Simulation summary

amorphous In-Ga oxide (In:Ga = 1:5), Ga atom (bonded to 4 O; 3.34 Å from the defect) at an O vacancy (charge +2; the missing O was bonded to 1 In and 2 Ga; nearest metals Ga at 2.2 Å, In at 2.3 Å, Ga at 2.7 Å, Ga at 2.9 Å and Ga at 3.3 Å)
functional: HSE06 on r2SCAN geometries
remark: such values missed their lab check; a learned potential made the glass
quadrupole coupling C_Q of ⁷¹Ga: 11.3 MHz